Calculated properties

According to transition-state theory on r²SCAN+rVV10, the reaction MeSO3H → O3SMe* + H* (by O-H scission, opening one of the surface's Si-O bonds; MeSO3H = methanesulfonic acid) on methylated a-SiO2 (SiOCH model) with 2.8 Si-CH3 and 1.4 OH per nm² (1.45 nm² cell, gas at 10 Pa) (remark: this method missed its lab check on sticking probabilities; one patch of a glass that a learned potential made; the product can fall back, so it assumes a further step that takes 1 s; the slab may have a lower form; with estimated vibrations) has a log10(net TOF / s⁻¹) at 150 °C, without competing reactions of -19.2, a log10(net TOF / s⁻¹) at 250 °C, without competing reactions of -18.3, a log10(net TOF / s⁻¹) at 350 °C, without competing reactions of -17.7 and a log10(net TOF / s⁻¹) at 450 °C, without competing reactions of -17.2.

According to transition-state theory on optB88-vdW//r²SCAN+rVV10, the reaction Hf(NMe2)4 → C8H23HfN4* + H* (by C-H scission; Hf(NMe2)4 = tetrakis(dimethylamido)hafnium) at a full inhibitor layer of acetic acid (bound by AcOH → C2H3O2* + ½ H2; 7.4 per nm²), less one molecule per cell, on pristine W(110) (1.48 nm² cell, gas at 10 Pa) (remark: not checked against measurements; a product has no bond to the surface, and might desorb; assumes that the H is carried off; with estimated vibrations) has a log10(net TOF / s⁻¹) at 150 °C, without competing reactions of -23.9, a log10(net TOF / s⁻¹) at 250 °C, without competing reactions of -20.7 and a log10(net TOF / s⁻¹) at 350 °C, without competing reactions of -18.4.

At the transition-state theory on r²SCAN+rVV10 level, the reaction Hf(OtBu)4 → C16H35HfO4* + H* (by C-H scission; Hf(OtBu)4 = tetrakis(tert-butoxo)hafnium) at a full inhibitor layer of aniline (bound by aniline → C6H6N* + ½ H2; 5.4 per nm²) on pristine Cu(111) (1.48 nm² cell, gas at 10 Pa) (remark: not checked against measurements; a surface atom is drawn up, over an unknown barrier; from a constrained structure, not a true saddle; the final products' energy is unknown; with estimated vibrations) shows a log10(net TOF / s⁻¹) at 150 °C, without competing reactions of -38.9, a log10(net TOF / s⁻¹) at 250 °C, without competing reactions of -32.5 and a log10(net TOF / s⁻¹) at 350 °C, without competing reactions of -28.2.

According to transition-state theory on optB88-vdW//r²SCAN+rVV10, the reaction Mo(C6H6)2 → Mo(C6H6)* + C6H6 at a full inhibitor layer of acetic acid (bound by AcOH + OH* → C2H3O2* + H2O; 5.4 per nm²) on non-crystalline Al2O3 with 7.2 surface OH groups per square nanometer (1.11 nm² cell, gas at 10 Pa) (remark: not checked against measurements; a structure isn't fully relaxed; from a constrained structure, not a true saddle; one patch of a glass that a learned potential made; the reference layer relaxed to a lower form; the separated products may be too high; the slab has a lower form; the true top may be higher; with estimated vibrations) has a log10(net TOF / s⁻¹) at 150 °C, without competing reactions of -35.6, a log10(net TOF / s⁻¹) at 250 °C, without competing reactions of -28.6 and a log10(net TOF / s⁻¹) at 350 °C, without competing reactions of -23.8.

At the transition-state theory on rev-vdW-DF2//r²SCAN+rVV10 level, the reaction TiI4 → TiI3* + I* on bare TiN(100) slab (1.16 nm² cell, gas at 10 Pa) (remark: this method missed its lab check on sticking probabilities; the product can fall back, so it assumes a further step that takes 1 s) shows a log10(net TOF / s⁻¹) at 150 °C, without competing reactions of -7.6, a log10(net TOF / s⁻¹) at 250 °C, without competing reactions of -6.0, a log10(net TOF / s⁻¹) at 350 °C, without competing reactions of -4.9 and a log10(net TOF / s⁻¹) at 450 °C, without competing reactions of -4.1.

At the transition-state theory on rev-vdW-DF2//r²SCAN+rVV10 level, the reaction [C2H2N3]* + Hf(NMe2)4 → NMe2* + [C2H2N3]Hf(NMe2)3 (Hf(NMe2)4 = tetrakis(dimethylamido)hafnium) at a full inhibitor layer of 1,2,4-triazole (bound by triazole + NH2* → C2H2N3* + NH3; 3.4 per nm²) on NH2/NH-terminated amorphous Si3N4 (4.3 NH2/nm², 4.3 NH/nm²) (1.16 nm² cell, gas at 10 Pa) (remark: not checked against measurements; its edge-sharing tetrahedra may be unusually reactive; one patch of a glass that a learned potential made; the slab has a lower form; with estimated vibrations) shows a log10(net TOF / s⁻¹) at 150 °C, without competing reactions of -17.2, a log10(net TOF / s⁻¹) at 250 °C, without competing reactions of -15.2 and a log10(net TOF / s⁻¹) at 350 °C, without competing reactions of -13.8.

According to transition-state theory on HSE06-D3(BJ)//r²SCAN+rVV10, the reaction O-H* + Hf(OiPr)4 → O-Hf(OiPr)3* + iPrOH (Hf(OiPr)4 = tetraisopropoxohafnium) on wurtzite CoO(0001) with 5.7 bridging OH per nm² (a model of native cobalt oxide) (1.40 nm² cell, gas at 10 Pa) (remark: r2SCAN+rVV10 missed its lab check on sticking probabilities; includes a rearrangement of the surface) has a log10(net TOF / s⁻¹) at 150 °C, without competing reactions of 4.1, a log10(net TOF / s⁻¹) at 250 °C, without competing reactions of 4.1, a log10(net TOF / s⁻¹) at 350 °C, without competing reactions of 4.0 and a log10(net TOF / s⁻¹) at 450 °C, without competing reactions of 4.0.

According to transition-state theory on ωB97M-V//r²SCAN+rVV10, the reaction O-H* + Hf(NEtMe)4 → O-Hf(NEtMe)3* + HNEtMe (Hf(NEtMe)4 = tetrakis(ethylmethylamido)hafnium) at a full inhibitor layer of aniline (bound by aniline + OH* → C6H6N* + H2O; 4.2 per nm²), less one molecule per cell, on non-crystalline HfO2 with 6.7 surface OH groups per square nanometer (1.19 nm² cell, gas at 10 Pa) (remark: not checked against measurements; a surface atom is drawn up, over an unknown barrier; an unconfirmed saddle; crowded by its periodic images; one patch of a glass that a learned potential made; with estimated vibrations) has a log10(net TOF / s⁻¹) at 150 °C, without competing reactions of -8.8, a log10(net TOF / s⁻¹) at 250 °C, without competing reactions of -8.1 and a log10(net TOF / s⁻¹) at 350 °C, without competing reactions of -7.5.

At the transition-state theory on r²SCAN+rVV10 level, the reaction O-H* + Ru(tmm)(CO)3 → O-Ru(CO)3(tmm·H)* (Ru(tmm)(CO)3 = tricarbonyl(trimethylenemethane)ruthenium) at a full inhibitor layer of (dimethylamino)trimethylsilane (bound by SiMe3(NMe2) + H* → SiC3H9* + C2H7N; 2.5 per nm²) on a-Si2N2O (NH2: 1.7 nm⁻², OH: 3.4 nm⁻², NH: 3.4 nm⁻²) (1.18 nm² cell, gas at 10 Pa) (remark: not checked against measurements; from a constrained structure, not a true saddle; its edge-sharing tetrahedra may be unusually reactive; one patch of a glass that a learned potential made; the final products' energy is unknown; the slab has a lower form; with estimated vibrations) shows a log10(net TOF / s⁻¹) at 150 °C, without competing reactions of -40.0, a log10(net TOF / s⁻¹) at 250 °C, without competing reactions of -32.5 and a log10(net TOF / s⁻¹) at 350 °C, without competing reactions of -27.4.

At the transition-state theory on r²SCAN+rVV10 level, the reaction [C4H10O3P]H* + Hf(OtBu)4 → [C4H10O3P]Hf(OtBu)3* + tBuOH (Hf(OtBu)4 = tetrakis(tert-butoxo)hafnium) at a full inhibitor layer of butylphosphonic acid (bound by BuPO3H2 → PC4H10O3* + ½ H2; 5.7 per nm²) on bare Ru(0001) (1.57 nm² cell, gas at 10 Pa) (remark: not checked against measurements; from a constrained structure, not a true saddle; its electronic state is in doubt; the final products' energy is unknown; the reference layer relaxed to a lower form; with estimated vibrations) shows a log10(net TOF / s⁻¹) at 150 °C, without competing reactions of -53.9, a log10(net TOF / s⁻¹) at 250 °C, without competing reactions of -44.6 and a log10(net TOF / s⁻¹) at 350 °C, without competing reactions of -38.3.

At the transition-state theory on ωB97M-V//r²SCAN+rVV10 level, the reaction O-H* + Ru(tmm)(CO)3 → O-Ru(CO)3(tmm·H)* (Ru(tmm)(CO)3 = tricarbonyl(trimethylenemethane)ruthenium) at a full inhibitor layer of butanethiol (bound by BuSH + OH* → C4H9S* + H2O; 2.7 per nm²), less one molecule per cell, on amorphous TiO2 with 4.1 OH per nm² (1.46 nm² cell, gas at 10 Pa) (remark: not checked against measurements; one patch of a glass that a learned potential made; the product can fall back, so it assumes a further step that takes 1 s; with estimated vibrations) shows a log10(net TOF / s⁻¹) at 150 °C, without competing reactions of -5.4, a log10(net TOF / s⁻¹) at 250 °C, without competing reactions of -4.9 and a log10(net TOF / s⁻¹) at 350 °C, without competing reactions of -6.2.

According to transition-state theory on rev-vdW-DF2//r²SCAN+rVV10, the reaction CoCp2 → Co(C5H5)* + C5H5* (CoCp2 = bis(cyclopentadienyl)cobalt) at a full inhibitor layer of (dimethylamino)trimethylsilane (bound by SiMe3(NMe2) → SiC5H14N* + ½ H2; 2.0 per nm²), less one molecule per cell, on pristine Co(0001) (1.47 nm² cell, gas at 10 Pa) (remark: not checked against measurements; from a constrained structure, not a true saddle; the inhibitors move aside, over an unknown barrier; with estimated vibrations) has a log10(net TOF / s⁻¹) at 150 °C, without competing reactions of -2.6, a log10(net TOF / s⁻¹) at 250 °C, without competing reactions of -2.1 and a log10(net TOF / s⁻¹) at 350 °C, without competing reactions of -1.9.

At the transition-state theory on rev-vdW-DF2//r²SCAN+rVV10 level, the reaction MoCl5 → MoCl4* + Cl* at a full inhibitor layer of acetic acid (bound by AcOH + OH* → C2H3O2* + H2O; 4.5 per nm²), less one molecule per cell, on hydroxylated monoclinic ZrO2(-111) facet bearing 4.5 bridging OH groups per square nanometer (1.33 nm² cell, gas at 10 Pa) (remark: not checked against measurements; a higher saddle may lie on the way; an unconfirmed saddle; the product can fall back, so it assumes a further step that takes 1 s; with estimated vibrations) shows a log10(net TOF / s⁻¹) at 250 °C, without competing reactions of -9.9, a log10(net TOF / s⁻¹) at 400 °C, without competing reactions of -10.8 and a log10(net TOF / s⁻¹) at 550 °C, without competing reactions of -11.4.

At the transition-state theory on optB88-vdW//r²SCAN+rVV10 level, the reaction MoOCl4 → MoOCl3* + Cl* on bare WC(0001), ending in W (0.88 nm² cell, gas at 10 Pa) (remark: r2SCAN+rVV10 missed its lab check on sticking probabilities; an upper limit; no saddle was found) shows a log10(net TOF / s⁻¹) at 150 °C, without competing reactions of 4.2, a log10(net TOF / s⁻¹) at 250 °C, without competing reactions of 4.2, a log10(net TOF / s⁻¹) at 350 °C, without competing reactions of 4.1 and a log10(net TOF / s⁻¹) at 450 °C, without competing reactions of 4.1.

At the transition-state theory on rev-vdW-DF2//r²SCAN+rVV10 level, the reaction O-H* + Ru(cymene)(chd) → O-Ru(chd)(cymene·H)* (Ru(cymene)(chd) = (1,3-cyclohexadiene)(p-cymene)ruthenium) on Cu2O(100) with 5.6 bridging OH per nm² (a model of copper's native oxide) (1.43 nm² cell, gas at 10 Pa) (remark: this method missed its lab check on sticking probabilities; a lower path may exist; crowded by its periodic images; the product can fall back, so it assumes a further step that takes 1 s; with estimated vibrations) shows a log10(net TOF / s⁻¹) at 150 °C, without competing reactions of -21.1, a log10(net TOF / s⁻¹) at 250 °C, without competing reactions of -20.3, a log10(net TOF / s⁻¹) at 350 °C, without competing reactions of -19.7 and a log10(net TOF / s⁻¹) at 450 °C, without competing reactions of -19.2.

At the transition-state theory on rev-vdW-DF2//r²SCAN+rVV10 level, the reaction MoO2Cl2 → MoO2Cl* + Cl* at a full inhibitor layer of methoxytrimethylsilane (bound by SiMe3(OMe) → SiC4H11O* + ½ H2; 2.6 per nm²), less one molecule per cell, on pristine Mo(110) (1.54 nm² cell, gas at 10 Pa) (remark: not checked against measurements; the product can fall back, so it assumes a further step that takes 1 s; with estimated vibrations) shows a log10(net TOF / s⁻¹) at 250 °C, without competing reactions of -0.3, a log10(net TOF / s⁻¹) at 400 °C, without competing reactions of -0.2 and a log10(net TOF / s⁻¹) at 550 °C, without competing reactions of -0.2.

At the transition-state theory on rev-vdW-DF2//r²SCAN+rVV10 level, the reaction SiMe3(NMe2) → C5H14NSi* + H* (by C-H scission; SiMe3(NMe2) = (dimethylamino)trimethylsilane) on pristine C54-TiSi2(001) (1.57 nm² cell, gas at 10 Pa) (remark: this method missed its lab check on sticking probabilities; assumes that the H is carried off; includes a rearrangement of the surface; other bonds change too; the slab has a lower form) shows a log10(net TOF / s⁻¹) at 150 °C, without competing reactions of 1.1, a log10(net TOF / s⁻¹) at 250 °C, without competing reactions of 0.4, a log10(net TOF / s⁻¹) at 350 °C, without competing reactions of -0.1 and a log10(net TOF / s⁻¹) at 450 °C, without competing reactions of -0.4.